First-principles data

r2SCAN + one-dimensional multiphonon theory with HSE06 coupling run on Si (elemental silicon), Be_i center, net spin 1 μB at charge +1 and 0 μB at charge 0, in a metastable form at charge 0 (remark: from an extrapolated curve; other routes probably dominate; such values missed their lab check badly, and real capture can be far faster) finished: electron capture cross section by direct multiphonon emission at 300 K for the defect in charge state +1 = 6.4e-14 cm²
HSE06 + one-dimensional multiphonon theory run on monoclinic hafnium(IV) oxide in P2_1/c, Li_Hf center, net spin 3 μB at charge +2 and 2 μB at charge +1 (remark: the same atoms are lower as another defect; the spin is unsure; the host also self-traps holes; from an extrapolated curve; such values missed their lab check badly, and real capture can be far faster) finished: hole capture cross-section σp at 300 K via direct multiphonon emission, defect charge q = +1 before capture = 5.3e-19 cm², hole capture cross-section σp at 150 K via direct multiphonon emission, defect charge q = +1 before capture = 3.7e-21 cm², hole capture cross-section σp at 450 K via direct multiphonon emission, defect charge q = +1 before capture = 5.1e-18 cm², direct multiphonon rate coefficient for hole capture at T = 300 K into the defect with initial charge q = +1 = 3.5e-12 cm³/s, activation energy of the hole capture cross section near 300 K for charge state +1 = 0.16 eV